Calculated properties

Sr3In (Fm-3m); PBE+D3; formation enthalpy: -0.20 eV atom⁻¹
PtS2 (P-3m1); PBE+D3(BJ); formation enthalpy: -0.46 eV atom⁻¹ [lab value: formation enthalpy -109 kJ/mol (trigonal)]
CuHf (Pm-3m); PET-OMAD-S (machine-learned potential); formation enthalpy: -0.11 eV atom⁻¹
ScCsCl3 (P6_3/mmc); PET-OMat-S (machine-learned potential); formation enthalpy: -2.16 eV atom⁻¹
ordered Ga0.25Sc0.5In0.25N (I4/mmm); MACE-MPA-0 (machine-learned potential); formation enthalpy: -0.86 eV atom⁻¹
La3Ti2N3O4 (Immm); MACE-MPA-0 (machine-learned potential); formation enthalpy: -2.61 eV atom⁻¹
LiICl2 (R-3m); PBEsol+D3(BJ); formation enthalpy: -0.96 eV atom⁻¹
PbLi2PSb (P4mm); GGA-PBE (remark: doubtful: it includes the strain energy of another functional's geometry); formation enthalpy: -0.15 eV atom⁻¹